{"compound": "4H-carborundum", "space_group": "P6₃mc", "system": "complex of a B-on-C substitution and an O-on-C substitution, 4H host, defect of charge -1 at the C site having 4 Si atoms 1.89 Å away", "method": "r2SCAN", "remark": "such values missed their lab check; the frozen core may make Si's shifts 10 to 20% too large", "initial-state Si 2p binding-energy shift from the perfect crystal (one atom 1.6 Å from the defect's centre) [eV]": -1.11, "initial-state Si 2p binding-energy shift from the perfect crystal (mean over 2 atoms 2.3 Å from the defect's centre) [eV]": 0.11, "initial-state Si 2p binding-energy shift from the perfect crystal (mean over 2 atoms 2.4 Å from the defect's centre) [eV]": -1.03, "initial-state Si 2p binding-energy shift from the perfect crystal (one atom 2.9 Å from the defect's centre) [eV]": -0.31, "initial-state Si 2p binding-energy shift from the perfect crystal (one atom 3.2 Å from the defect's centre) [eV]": -0.30, "initial-state Si 2p binding-energy shift from the perfect crystal (one atom 3.5 Å from the defect's centre) [eV]": -0.95}
{"compound": "polar orthorhombic (Pca21) ZrO2 with Mg on 3.12% of the cation sites and compensating vacancies on 1.56% of the O sites", "system": "(111) film at 0% biaxial strain, one quasi-random Zr31MgO63 cell, uniform polarization reversal with the polar and spacer layers swapping roles", "method": "PBEsol", "remark": "not checked against measurements", "switching barrier [meV per formula unit]": 42.0, "energy of the reversed state relative to the start, with the dopants left in place [meV per formula unit]": 19.8, "spontaneous polarization (half the charge switched along c) [μC/cm²]": 50.2}
{"compound": "zinc blende AlN co-doped with 12.5% Zn and 12.5% Zr on the cation sites", "system": "zero pressure, one Al₃₆Zn₆Zr₆N₄₈ SQS", "method": "LDA", "remark": "not checked against measurements", "lattice constant a [Å]": 4.437}
{"compound": "CNH(ads) → CN(ads) + H(ads) on Si-terminated CoSi₂(111)", "method": "optB88-vdW//rev-vdW-DF2", "remark": "the same calculation in rev-vdW-DF2 missed its lab check", "activation barrier from the adsorbed reactant [eV]": 1.28}
{"compound": "LuNiGe₃", "space_group": "Cmmm", "system": "relaxed using the r2SCAN functional, c the shortest axis and b the longest", "method": "HSE06 + Boltzmann transport with a constant relaxation time", "remark": "the same calculation in r2SCAN missed its lab check on Hall coefficients for a constant mean free path; a component's sign depends on the scattering that is assumed; so anisotropic that a polycrystal's value can lie far from the mean", "ordinary weak-field Hall coefficient at 295 K (negative if electron-like) (field along a) [×10⁻¹⁰ m³/C]": 1.68, "ordinary weak-field Hall coefficient at 295 K (negative if electron-like) (field along b) [×10⁻¹⁰ m³/C]": 2.40, "ordinary weak-field Hall coefficient at 295 K (negative if electron-like) (field along c) [×10⁻¹⁰ m³/C]": 1.13, "ordinary weak-field Hall coefficient at 295 K (negative if electron-like) (averaged over directions) [×10⁻¹⁰ m³/C]": 1.74}
{"compound": "the gas-phase dissociative electron attachment e⁻ + CrOCl3 → CrCl3 + O⁻", "method": "ωB97M-V//ωB97X-D3(BJ)", "remark": "not checked against measurements; unsure, as CCSD(T) disagrees", "thermochemical threshold energy at 0 K [eV]": 2.07}
{"compound": "an isolated pair of neutral N and Sc atoms", "system": "lowest electronic state found, relative to the separate atoms", "method": "scalar-relativistic LDA", "remark": "not checked against measurements; the basis may hold a barely bound electron too tightly", "interaction energy (0.5 Å apart) [eV]": 381.4}
{"compound": "HfCp(NMe2)3 adsorbed on hydroxylated monoclinic HfO2(-111), with 2.3 terminal OH and 2.3 bridging OH per nm²", "system": "adsorbed as the whole molecule, 0.76 per square nanometre", "method": "r2SCAN+rVV10", "deformation energy of the surface [eV]": 0.46, "deformation energy of the adsorbate [eV]": 0.99, "interaction energy of the deformed adsorbate and surface [eV]": -2.86, "nonlocal dispersion term of the adsorption energy [eV]": -0.90}
{"compound": "a-SiCN:H with 39 at.% H (modeled as Si₃₆N₂₂C₂₈H₅₄)", "system": "reaction Si-CH3 + HF → Si-F + CH4 of one molecule with one Si-CH3 bond, at one 1.85 Å Si–C linkage selected for a low-energy final state, target Si bonded to 2 N and 2 C, leaving C to 3 H and 1 Si, with Si–C–X angles of 108°, 110° and 114°", "method": "r2SCAN on r2SCAN+rVV10 geometries", "remark": "not checked against measurements; the glass is a bond-switching model", "energy of the molecule beside the bond before it reacts (relative to the free gas and the empty glass) [eV]": 0.02}
{"compound": "a-Al₂O₃ with F coverage of 7.2 nm⁻²", "system": "Si atom (bonded to 4 F, and to O of the surface) of intact adsorbed SiF4, surface concentration Γ = 0.90 nm⁻²", "method": "PBEsol ΔSCF on r2SCAN+rVV10 geometries", "remark": "its lab check passed, but had no case like this; one small patch, and a learned potential made the glass; the surface is metastable, as it has a lower form; at best metastable, as a reacted form is lower; a bond of the surface opens", "core-level Si 2p3/2 binding energy (from the vacuum level of the adsorbate-free surface, calibrated to one measured line) [eV]": 110.75}
{"compound": "stack of MoSe2, WSe2 and WSe2 (bottom to top) in AbA BaB CbC stacking", "system": "stacking written from the bottom layer up, anion sites capitalized, lattice mismatch fully accommodated by strain", "method": "r2SCAN+rVV10", "remark": "not checked against measurements", "computed band gap [eV]": 1.2}
{"compound": "gas-phase reaction Nb(OtBu)5 + NH3 → Nb(NH2)(OtBu)4 + tBuOH", "method": "r2SCAN-D4//PBE0-D3(BJ)", "remark": "not checked against measurements", "reaction enthalpy at 298 K [kJ/mol]": 41.7}
{"compound": "a single Al adatom at a B step (with a triangular microfacet) of Al(111)", "method": "RPBE", "remark": "the same calculation in r2SCAN+rVV10 missed its lab check on barriers", "hopping barrier on the upper terrace [eV]": 0.077, "hopping barrier along the step's foot [eV]": 0.385, "barrier for descending the step by a hop, from its upper edge [eV]": 0.106, "Ehrlich-Schwoebel barrier by a hop (descent saddle less terrace saddle) [eV]": 0.088, "barrier for descending the step by exchange, from its upper edge [eV]": 0.059, "Ehrlich-Schwoebel barrier by exchange (descent saddle less terrace saddle) [eV]": 0.041}
{"compound": "surface reaction CH₃CH₂CH₂CH₂(a) → CH₃CH₂CH₂CH(a) + H(a) on the Si termination of hexagonal MoSi₂(101̄1)", "method": "RPBE//rev-vdW-DF2", "activation barrier from the adsorbed reactant [eV]": 1.00}
{"compound": "antiparallel-stacked PtS₂ bilayer (interlayer sliding, AbC AcB → AbC BaC)", "system": "compressive normal stress of 1 GPa across the layers, letters run bottom to top, capital letters denote anions", "method": "rev-vdW-DF2", "remark": "not checked against measurements", "lattice constant (fixed at the lone layer's) [Å]": 3.547, "change in the electrostatic potential step (vacuum above minus below) [mV]": -246.7, "switchable 2D polarization (half the magnitude of the change in the vertical dipole per area) [pC/m]": 1.092, "2D elastic constant C11 of one layer [N/m]": 86.3, "2D elastic constant C12 of one layer [N/m]": 23.8}
{"compound": "a-In–Ga–Zn–O with cation ratio In:Ga:Zn = 1:1:4", "system": "Zn atom (bonded to 4 O at 1.94 to 2.06 Å), no defects, quench #3", "method": "HSE06 on r2SCAN geometries", "remark": "such values missed their lab check; a learned potential made the glass", "quadrupole coupling C_Q of ⁶⁷Zn [MHz]": 12.7}
{"compound": "zinc telluride", "space_group": "F4̄3m", "system": "Shockley partial of 30° character, Burgers vector 1/6⟨112⟩, line along ⟨110⟩, glide plane (111), core structure: glide set, unreconstructed, dipole array with cores 20 Å apart", "method": "HSE06 on r2SCAN geometries", "remark": "not checked against measurements", "line energy (core, elastic and stacking fault parts, mean of the Te and Zn cores) [eV/Å]": 0.275}
{"compound": "Ru₂Si", "space_group": "Pnma", "system": "substrate-free layer, 0.44 nm thick, parallel to the (100) plane, 10-atomic-layer slab, Ru-terminated on both sides, unrelaxed spacing of 0.18 Å to the subsurface Si layer", "method": "r2SCAN", "remark": "not checked against measurements; magnetic here, unlike the bulk, perhaps spuriously", "excess energy over the bulk crystal (0 K, surplus atoms referred to diamond Si) [eV/atom]": 0.744, "excess energy per nominal surface area (0 K, surplus atoms referred to diamond Si) [J/m²]": 2.01}
{"compound": "gaseous PHBr2⁻", "system": "doublet, anion of: dibromophosphine", "method": "ωB97X-D3(BJ)", "Hirshfeld charge on the P atom [e]": -0.04, "Hirshfeld charge on the H atom [e]": -0.03, "Hirshfeld charge on each Br atom [e]": -0.47, "Hirshfeld spin population on the P atom": 0.81, "Hirshfeld spin population on the H atom": 0.03, "Hirshfeld spin population on each Br atom": 0.08}
{"compound": "O vacancy with added NH near the interface of amorphous HfO₂ on amorphous In₂O₃", "system": "a-HfO₂ side of interface 1, d = 0.0 Å", "method": "HISS", "remark": "one site in one model; the passivant doesn't stay bonded at the defect; includes a wider rearrangement of the stack; its depth differs with its charge; the same calculation in HSE06 missed its lab check", "transition level above valence band of amorphous In2O3 (+4/+3) [eV]": 1.58}
{"compound": "the gas-phase reaction Ta(NtBu)(NEtMe)3 + H2 → Ta(NtBu)H(NEtMe)2 + HNEtMe", "method": "transition-state theory on PBE0-D3(BJ)", "remark": "not checked against measurements", "log10 of the rate per molecule in s⁻¹ under 100 Pa of the co-reactant (200 °C)": -6.7, "log10 of the rate per molecule in s⁻¹ under 100 Pa of the co-reactant (300 °C)": -4.9, "log10 of the rate per molecule in s⁻¹ under 100 Pa of the co-reactant (400 °C)": -3.6}
{"compound": "clean W(110)", "system": "reaction C2H5O* → C2H4 + OH* at a full inhibitor layer of ethanol (bound by EtOH → C2H5O* + ½ H2; 6.7 per nm²), lateral cell area: 1.48 nm²", "method": "rev-vdW-DF2//r2SCAN+rVV10", "remark": "r2SCAN+rVV10 missed its lab check on layers' densities and losses", "activation barrier [eV]": 0.99, "largest barrier from a minimum on the path itself [eV]": 1.68, "reaction energy (to the adsorbed products) [eV]": 0.39, "reaction energy (to the separated products) [eV]": 0.77, "desorption energy of the gaseous product [eV]": 0.38}
{"compound": "clean Si₀.₇₅Ge₀.₂₅(001)-(2×1) surface of a layer commensurate with the silicon lattice (−1.0% in-plane strain)", "system": "reaction P (adatom) + Si (top layer) → P (top layer) + Si (adatom) (an adatom's exchange into the top layer), 2.36 nm² slab cell", "method": "transition-state theory on HSE06-D3(BJ)//r2SCAN+rVV10", "remark": "not checked against measurements; its electronic state is in doubt; one random arrangement of the alloy", "log10 of the rate constant of crossing the barrier in s⁻¹ (400 °C)": 4.7, "log10 of the rate constant of crossing the barrier in s⁻¹ (600 °C)": 6.7, "log10 of the rate constant of crossing the barrier in s⁻¹ (800 °C)": 8.0, "log10 of the rate constant of crossing the barrier in s⁻¹ (1000 °C)": 8.9}
{"compound": "CsCl-type CaPd", "space_group": "Pm3̄m", "system": "r2SCAN-relaxed structure", "method": "r2SCAN", "ballistic conductance per area (across the (001) plane) [×10¹⁵ S/m²]": 0.394, "ballistic conductance per area (across the (110) plane) [×10¹⁵ S/m²]": 0.442, "ballistic conductance per area (across the (111) plane) [×10¹⁵ S/m²]": 0.451}
{"compound": "zinc blende AlN with Yb on 33.3% of the cation sites", "system": "stress-free, one quasi-random Al32Yb16N48 cell", "method": "r2SCAN+rVV10", "remark": "not checked against measurements", "energy relative to the wurtzite phase [meV per formula unit]": 100.8}
{"compound": "gas-phase dissociative electron attachment e⁻ + Sb(iPr)Cl2 → Sb(iPr)Cl + Cl⁻", "method": "B2GP-PLYP-D3(BJ)//ωB97X-D3(BJ)", "remark": "not checked against measurements", "thermochemical threshold energy at 0 K [eV]": -0.07}
{"compound": "a-InGaZnO₄", "system": "O atom (bonded to 2 In and 1 Ga; 3.04 Å from the defect) at an O vacancy (charge 0; the missing O was bonded to 2 Ga and 1 Zn; nearest metals Ga at 1.4 Å, Ga at 1.5 Å, Zn at 2.8 Å, In at 2.9 Å and In at 3.4 Å)", "method": "LAK on r2SCAN geometries", "remark": "such values missed their lab check; a learned potential made the glass; includes a lasting rearrangement of the glass", "quadrupole coupling C_Q of ¹⁷O [MHz]": -4.76}
{"compound": "perovskite compound GdScO₃", "system": "space group Pnma, zero stress, pseudocubic axes with a ≤ b ≤ c", "method": "PBEsol", "remark": "the same calculation in r2SCAN+rVV10 missed its lab check", "soft-mode frequency along a [cm-1]": 168, "soft-mode frequency along b [cm-1]": 168, "soft-mode frequency along c [cm-1]": 128, "soft-mode share of the ionic permittivity along a": 0.27, "soft-mode share of the ionic permittivity along b": 0.27, "soft-mode share of the ionic permittivity along c": 0.60}
{"compound": "δ-ZnCl2(100)", "system": "reaction Zn* + 2 Cl* + 2 THF(g) → Zn vacancy + ZnCl2(THF)2(g) at a top Zn atom (originally bonded to 4 Cl), 1.82 nm² cell", "method": "RPBE//r2SCAN+rVV10", "remark": "not checked against measurements", "overall reaction energy per atom removed [eV]": 0.64}
{"compound": "SiH(CH₃)₃ + BH₃ → SiH₂(CH₃)₂ + BH₂CH₃ ligand-exchange transition state in the gas phase", "system": "on the S = 0 spin surface", "method": "ωB97X-D3(BJ)", "Si-C distance (breaking bond) [Å]": 1.99, "Si-C Mayer bond order (breaking bond)": 0.75, "B-H distance (breaking bond) [Å]": 1.21, "B-H Mayer bond order (breaking bond)": 0.74, "Si-H distance (forming bond) [Å]": 2.01, "Si-H Mayer bond order (forming bond)": 0.18}
{"compound": "hydrolysis of the Si–N bond in the silicon nitride cluster model Si(OH)₃-NHSi(OH)₃ by water in aqueous solution", "system": "associative route in pure H₂O, 3 explicit waters in addition to the reactants", "method": "LC-ωPBE-D3(BJ)/SMD//B3LYP-D4", "remark": "this method missed its lab check", "Gibbs energy of the product complex relative to the separated reactants (25 °C) [kJ/mol]": -23.6}
{"compound": "reaction Ir(EtCp)(CO)2* + O* → Ir(CO)2* + cyclo[C(CH2CH3)(O)CHCHCHCH]* on Ir(111)", "method": "harmonic transition-state theory on r2SCAN+rVV10//rev-vdW-DF2", "remark": "the same calculation in rev-vdW-DF2 missed its lab check on barriers; the saddle is only one stage's, and another may be higher; a lower path, on which other bonds change too, may exist; a much lower path may exist; DFT didn't follow the whole path", "log10 of the forward rate constant in s⁻¹ (200 °C, per site at unit coverages)": -2.6, "log10 of the forward rate constant in s⁻¹ (300 °C, per site at unit coverages)": 0.1, "log10 of the forward rate constant in s⁻¹ (400 °C, per site at unit coverages)": 2.1, "log10 of the backward rate constant in s⁻¹ (300 °C, per site at unit coverages)": 2.5}